Computed values

Calculations on the reaction [C5H8O2]H* + RuO4 → [C5H8O2]ORuO2(OH)* at a full inhibitor layer of pivalic acid (bound by tBuCOOH + OH* → C5H9O2* + H2O; 0.7 per nm²) on methylated amorphous SiO$_{2}$ with 2.8 × 10¹⁴ Si-CH$_{3}$/cm² and 1.4 × 10¹⁴ OH/cm² (SiOCH model) (at a gas pressure of 10 Pa, in a 1.45 nm² simulation cell) with transition-state theory on optB88-vdW//r2SCAN+rVV10 (remark: not checked against measurements; one patch of a glass that a learned potential made; the slab may have a lower form; with estimated vibrations) yield an Arrhenius activation energy for reaction from the adsorbed state (250 °C) of 1.16 eV, a log10 of the surface reaction rate constant relative to the adsorbed state, k in s⁻¹, T = 250 °C of 0.4, a lg(k$_{rev}$/s⁻¹), T = 250 °C of -2.2 and a log10 of the probability of reaction per gas-surface collision at 250 °C of -9.3. With PBE0-D3(BJ)//ωB97X-D3(BJ), we obtain for electron-impact ion-pair formation from gas-phase Zr(OH)$_{4}$ yielding Zr(OH)$_{3}$⁺ and OH⁻ (remark: not checked against measurements) a thermodynamic threshold (T = 0 K) of 9.98 eV. With r2SCAN+rVV10, we obtain for a bilayer of MoSSe (S-Mo-Se from the bottom) sliding from AbA BaB to AbA CbC stacking (sites lettered from the bottom, anions in capitals) (remark: not checked against measurements) a magnitude of the electrostatic potential step across a lone MoSSe layer on this lattice of 0.741 V, a change in the electrostatic potential jump, upper minus lower vacuum of -18.3 mV, a magnitude of ΔP_2D/2 on switching (out-of-plane dipole per unit area) of 0.081 pC/m, an interlayer binding energy per unit area in the AbA BaB configuration of 21.81 meV Å⁻², an activation barrier E$_{a}$ for lateral sliding from the AbA BaB stacking order of 22.44 meV per unit cell and a sliding energy barrier per unit area from AbA BaB stacking of 2.475 meV Å⁻². With transition-state theory on rev-vdW-DF2//r2SCAN+rVV10, we obtain for the reaction [C2H3O2]* + Ru(EtCp)(NC4H4) → EtCp* + [C2H3O2]Ru(NC4H4) (Ru(EtCp)(NC4H4) = (ethylcyclopentadienyl)(pyrrolyl)ruthenium) at a full inhibitor layer of acetic acid (bound by AcOH + NH2* → C2H3O2* + NH3; 4.3 per nm²), less one molecule per cell, on a-Si$_{3}$N$_{4}$ slab terminated by NH$_{2}$ (4.3 nm⁻²) and NH (4.3 nm⁻²) (at a gas pressure of 10 Pa, in a 1.16 nm² simulation cell) (remark: not checked against measurements; from a constrained structure, not a true saddle; its edge-sharing tetrahedra may be unusually reactive; one patch of a glass that a learned potential made; the final products' energy is unknown; the slab has a lower form; with estimated vibrations) a log10 of the site-normalized net reaction rate in s⁻¹ at 150 °C, with competing channels neglected of -53.7, a log10 of the site-normalized net reaction rate in s⁻¹ at 250 °C, with competing channels neglected of -43.8 and a log10 of the site-normalized net reaction rate in s⁻¹ at 350 °C, with competing channels neglected of -37.0. Calculations on the S–W pair (neutral atoms, isolated) (lowest state found, head-on (180° c.m. scattering), c.m. energies) with scalar-relativistic Hartree-Fock (remark: not checked against measurements; lacks spin-orbit coupling, which matters here) yield a distance of closest approach at 1 eV of 1.797 Å, a distance of closest approach at 3 eV of 1.712 Å, a distance of closest approach at 10 eV of 1.549 Å, a distance of closest approach at 30 eV of 1.335 Å, a distance of closest approach at 100 eV of 1.062 Å and a distance of closest approach at 300 eV of 0.820 Å. Calculations on the reaction Mo(PhEt)* → Mo* + PhEt* on Mo(110) precovered with 8.0 O per nm² (1.12 nm² cell, PhEt: ethylbenzene) with rev-vdW-DF2 (remark: this method puts whole depositions too far uphill; the layer rearranges into a higher form than its reference, and a lower one may exist) yield an energy of reaction with all species adsorbed separately of 0.29 eV. With LAK on r2SCAN geometries, we obtain for an O atom (neighbours Ga at 1.85 Å (which has 3 O), Zn at 2.02 Å (4 O), In at 2.03 Å (4 O); 3.4 Å from the defect) at an O vacancy (charge +1; the missing O was bonded to 2 In, 1 Ga and 1 Zn; nearest metals Ga at 1.8 Å, Zn at 2.3 Å, In at 2.4 Å, In at 3.1 Å and Ga at 3.7 Å) in amorphous InGaZnO4 of low density (5.24 g/cm³) (remark: not checked against measurements; a learned potential made the glass; this form is never the stable one in HSE06) an oxygen-17 isotropic hyperfine coupling (HFC) of -69.2 MHz, a principal value of A(¹⁷O) with the smallest magnitude of -60.3 MHz, an intermediate-magnitude principal value of the ¹⁷O hyperfine tensor of -61.2 MHz and a ¹⁷O HFC tensor principal value of greatest magnitude of -86.0 MHz. Calculations on Ar bound to the Cu vacancy in CuAl$_{2}$ (I4/mcm) with PBEsol on rescaled r2SCAN geometries (remark: not checked against measurements; the small cell strains the interstitial, raising its energy) yield a base-10 logarithm of the number of vacancies per host atom needed to bind half of the argon atoms at 100 °C of -25.1, a base-10 logarithm of the number of vacancies per host atom needed to bind half of the argon atoms at 400 °C of -14.5 and a base-10 logarithm of the number of vacancies per host atom needed to bind half of the argon atoms at 800 °C of -9.5. With HISS, we obtain for S on the O site in monoclinic ZrO$_{2}$ (P2$_{1}$/c) (3-fold Zr-coordinated O site, mean distance 2.09 Å, total magnetic moment 0 μB for q = 0 and 1 μB for q = -1) (remark: from an extrapolated curve; such values missed their lab check) a reorganization energy in charge state -1, from the optimized geometry of charge state 0 of 0.68 eV and a Huang–Rhys factor S for relaxation in charge state -1 from the geometry of charge state 0 of 14. Calculations on a C atom (bonded to 3 H and S; one of 2 alike) of gaseous dimethyl disulfide (Me2S2) (isolated molecular species) with r2SCAN ΔSCF on r2SCAN+rVV10 geometries yield a C 1s ionization potential (IP, relative to vacuum, aligned to one experimental line) of 291.08 eV, a XPS chemical shift of C 1s vs. C bonded to 4 H in CH$_{4}$(g) of 0.24 eV, a C 1s BE shift, initial-state part (reference: C bonded to 4 H in gas-phase CH$_{4}$) of 1.32 eV and a final-state component ΔE$_{final}$ of the C 1s shift from C bonded to 4 H in CH$_{4}$ gas of -1.08 eV. Calculations on the reaction Cu* + pyridine(g) → Cu(py)* (py = pyridine) at a top Cu atom (originally bonded to 3 I) on CuI(110) surface (lateral cell area of 1.52 nm²) with r2SCAN+rVV10 (remark: not checked against measurements; includes a rearrangement of the surface) yield a ligand uptake energy (negative = exothermic) of -1.07 eV. With r2SCAN+rVV10, we obtain for Hf$_{0.5}$Zr$_{0.5}$O$_{2}$:Sb (Pca2₁, 12.5% cation-site substitution, 3.12% of O sites vacant for charge balance) (zero stress, single Hf$_{14}$Zr$_{14}$Sb$_{4}$O$_{62}$ SQS, homogeneous polarization switching via Pbcm, O ions crossing the cation planes) a mean anion displacement between the two polarization states, relative to the cations of 0.788 Å and a path-averaged Z* per anion of -2.12 e. With DFT (r2SCAN), we obtain for Ru migration by the interstitial mechanism in hexagonal La2O3 (P-3m1) (path: the lowest for long-range travel within one plane, charge +1) (remark: the supercell may bias an open shell's anisotropy; not checked against measurements) a lowest principal value of the migration dipole tensor, P$_{saddle}$ − ⟨P$_{ground}$⟩ with the ground state averaged over its orientations (positive when it dilates the lattice) of 4.2 eV, an intermediate principal value of the saddle-point elastic dipole tensor relative to the orientation-averaged ground state (positive = expansive) of 7.9 eV and a highest principal value of the activation elastic dipole tensor (saddle point minus orientation-averaged ground state, positive for expansion) of 18.9 eV. Calculations on interstitial hydrogen in amorphous indium gallium zinc oxide (In:Ga:Zn = 1:2:1) (171-atom supercell, sample 2) with DD-PBE0 (remark: a learned potential made the glass; the activation energy is too high, to judge by measurements) yield a migration energy for long-range transport measured from the global-minimum site, charge state +1 of 1.26 eV. With r2SCAN+rVV10, we obtain for polar orthorhombic (Pca21) Hf0.5Zr0.5O2 with Ca on 3.12% of the cation sites and compensating vacancies on 1.56% of the O sites ((001) film at +2% biaxial strain, one quasi-random Zr16Hf15CaO63 cell, uniform polarization reversal with the polar and spacer layers swapping roles) a mean anion displacement between the two polarization states, relative to the cations of 0.496 Å and a path-averaged Z* per anion of -1.88 e. Calculations on the band of the rock of SiH2 bonded to C and Ge (mixed with the rock of CH3 bonded to Si; one mode per cell) at the reacting site after the step SiH3CH3(g) → SiH2CH3* + H* (at neighbouring atoms of two dimers in one row (bare Ge and bare Ge)) on Si(001)-2×1 surface without adsorbates (lateral cell size 2.4 nm²) with DFT (PBEsol) (remark: not checked against measurements; the product may have lower forms) yield an infrared band strength per cell for out-of-plane polarisation of 0.0 km/mol. Calculations on the reaction Al* + 3 F* + TMEDA(g) → AlF3(TMEDA)(g) (TMEDA = tetramethylethylenediamine) at the added Al atom (originally bonded to 5 F) on alpha-AlF$_{3}$ (01$\bar{1}$2) slab with one surplus AlF$_{3}$ formula unit on the surface (lateral cell area of 1.92 nm²) with rev-vdW-DF2//r2SCAN+rVV10 (remark: not checked against measurements) yield an overall ΔE per removed atom of 0.86 eV. With optB88-vdW//rev-vdW-DF2, we obtain for the reaction 27 Mo(s) + MoH2(EtCp)2(g) → 14 Mo2C(s) + 10 H2(g) (remark: this method missed its lab check, putting depositions too far uphill) an electronic energy of reaction of -6.74 eV, a Δ$_{r}$G at 200 °C, p$_{i}$ = 1 bar for every gas of -14.11 eV, a Δ$_{r}$G at 300 °C, p$_{i}$ = 1 bar for every gas of -15.15 eV and a Δ$_{r}$G at 400 °C, p$_{i}$ = 1 bar for every gas of -16.23 eV. With r2SCAN+rVV10, we obtain for monoclinic (P21/c) Hf0.5Zr0.5O2 with Lu on 12.5% of the cation sites and compensating vacancies on 3.12% of the O sites (stress-free, one quasi-random Hf14Zr14Lu4O62 cell) (remark: not checked against measurements) a Hill bulk modulus, B$_{H}$ of 197 GPa and an arithmetic mean of the Voigt and Reuss shear moduli of 90 GPa. Calculations on the gas-phase ion-pair formation e⁻ + FeCpCl(CO)2 → FeCpCl(CO)⁻ + CO⁺ + e⁻ with ωB97M-V//ωB97X-D3(BJ) (remark: not checked against measurements; the double hybrid and the other functionals disagree; a ground state's spin is unsure) yield a thermodynamic threshold (T = 0 K) of 13.34 eV. Calculations on the gas-phase reaction e + WSCl$_{2}$ → WSCl + Cl⁺ + 2e with B2GP-PLYP-D3(BJ)//ωB97X-D3(BJ) (remark: not checked against measurements; a ground state's spin is unsure) yield a thermodynamic threshold (T = 0 K) of 17.52 eV. Calculations on wurtzite AlN co-doped with Zn (16.7% of cation sites) and Ti (16.7% of cation sites) ((0001) epitaxial film, 0% biaxial strain, alloy modeled by one Al$_{32}$Zn$_{8}$Ti$_{8}$N$_{48}$ SQS) with DFT-LDA (remark: not checked against measurements) yield an a lattice parameter of 3.142 Å and a unit-cell parameter c of 4.985 Å. With ωB97M-V/SMD//B3LYP-D4, we obtain for the aqueous cleavage of the Ge-Si bond of Ge(SiH3)(OH)2-SiH3 (a cluster model of SiGe) by NH3 (3 further explicit waters, etchant at 1 mol/L, direct path with no adduct) (remark: this method missed its lab check; no saddle was found, so a constrained structure stands in for it) a Gibbs free energy change from the isolated reactants to the first transition state, where the germanium–nitrogen bond forms and the germanium–silicon bond breaks, at 25 °C of 140.3 kJ mol⁻¹. With r2SCAN-D4//ωB97X-D3(BJ), we obtain for the gas-phase EI fragmentation FeH$_{2}$(CO)$_{2}$ + e⁻ → [FeH$_{2}$(CO)]⁺ (rearrangement ion) + CO + 2e⁻ (remark: not checked against measurements) a thermodynamic threshold (T = 0 K) of 8.60 eV.